DFT results

Within r2SCAN+rVV10, Y₁₀Sb₃Te₃ in P6̄2m, #189 is found to have an average Bader charge of Y of 1.19 e, an average Bader charge of Sb of -2.15 e and an average Bader charge of Te of -1.82 e.

CdFe₂I₂Br₆ in P3̄, #147 was studied in r2SCAN+U+rVV10, where its average Bader charge of Cd equals 1.11 e, its average Bader charge of Fe equals 1.32 e, its average Bader charge of I equals -0.29 e and its average Bader charge of Br equals -0.53 e.

Within r2SCAN+rVV10, C₇H₁₇Br₂MnNO₄ in P2₁, #4 is found to have an average Bader charge of N of -1.08 e, an average Bader charge of H of 0.17 e, an average Bader charge of Mn of 1.49 e, an average Bader charge of C of 0.45 e, an average Bader charge of O of -1.25 e and an average Bader charge of Br of -0.71 e.

Sc₂VTe₄ in Cm, #8 was studied in r2SCAN+rVV10, where its average Bader charge of Sc equals 1.66 e, its average Bader charge of V equals 1.10 e and its average Bader charge of Te equals -1.10 e.

C38H16Cl8O4S4 in P-1 was studied in r2SCAN+rVV10, where its average Bader charge of C equals 0.08 e, its average Bader charge of H equals 0.10 e, its average Bader charge of O equals -1.16 e, its average Bader charge of S equals 0.38 e and its average Bader charge of Cl equals -0.18 e.

LaMg3Pd2 in P6/mmm was studied in r²SCAN, where its average Bader charge of La equals 1.38 e, its average Bader charge of Mg equals 1.31 e and its average Bader charge of Pd equals -2.65 e.

Within r²SCAN, BiAuO₂ in R3̄m, #166 is found to have an average Bader charge of Bi of 1.97 e, an average Bader charge of Au of 0.37 e and an average Bader charge of O of -1.17 e.

ordered K₀.₅Na₀.₅LiSO₄ in P2₁2₁2₁, #19 was studied in r²SCAN, where its average Bader charge of K equals 0.89 e, its average Bader charge of Na equals 0.91 e, its average Bader charge of Li equals 0.91 e, its average Bader charge of S equals 4.08 e and its average Bader charge of O equals -1.47 e.

Gd₃NbO₇ in Pnma, #62 was studied in r²SCAN, where its average Bader charge of Gd equals 2.17 e, its average Bader charge of Nb equals 2.87 e and its average Bader charge of O equals -1.34 e.

Ba2Y(BO3)2Cl in P21/m was studied in r²SCAN, where its average Bader charge of Ba equals 1.63 e, its average Bader charge of Y equals 2.31 e, its average Bader charge of B equals 2.40 e, its average Bader charge of O equals -1.59 e and its average Bader charge of Cl equals -0.83 e.

ZrV₄S₈ in P6₃/mmc, #194 was studied in r²SCAN, where its average Bader charge of Zr equals 2.14 e, its average Bader charge of V equals 1.42 e and its average Bader charge of S equals -0.97 e.

Within r2SCAN+rVV10, Ag₅Ge₂Te₇ in C2, #5 is found to have an average Bader charge of Ag of 0.13 e, an average Bader charge of Ge of 0.44 e and an average Bader charge of Te of -0.22 e.

Within r²SCAN, Ti₅CoPd₄ in Pmm2, #25 is found to have an average Bader charge of Ti of 1.26 e, an average Bader charge of Co of -1.02 e and an average Bader charge of Pd of -1.31 e.

Within r²SCAN, YMgPd₅Si₂ in P4/mmm, #123 is found to have an average Bader charge of Y of 1.74 e, an average Bader charge of Mg of 1.64 e, an average Bader charge of Pd of -0.83 e and an average Bader charge of Si of 0.39 e.

MgNbPd₆ in P4/mmm, #123 was studied in r²SCAN, where its average Bader charge of Mg equals 1.60 e, its average Bader charge of Nb equals 1.55 e and its average Bader charge of Pd equals -0.53 e.

Within r2SCAN+rVV10, Pb2PdCl6 in P21/c is found to have an average Bader charge of Pb of 1.37 e, an average Bader charge of Pd of 0.69 e and an average Bader charge of Cl of -0.57 e.